## gallium monophosphide, titanium-on-gallium substitution, charge -1, spin 1, about Td symmetry, nucleus: P with 3 Ga at 2.33 Å and 1 Ti at 2.45 Å, 2.45 Å from the atom with the most spin, mean of 4 alike
DD-PBE0 on HSE06 geometries results
remark: the isotropic part lacks core polarization
isotropic ³¹P hyperfine coupling constant: -44.7 MHz
b(³¹P) (A∥ = a + 2b): -1.14 MHz